DFT results

Calculations on Mn2Co2Si (R-3m) with DFT (r2SCAN) yield a gain of a spin spiral over the lowest collinear order of 0.0 meV per magnetic atom, a twist of the spin spiral of 0 ° per nm and an angle from collinear of the spiral's nearest spins that turn of 0.00 °.

Calculations on Sc2Mn2CoGa intermetallic (No. 12) with DFT (r2SCAN) yield a gain of a spin spiral over the lowest collinear order of 0.0 meV per magnetic atom, a twist of the spin spiral of 0 ° per nm, an angle from collinear of the spiral's nearest spins that turn of 0.00 ° and a share of a twist's cost that competing couplings take away of 50 %.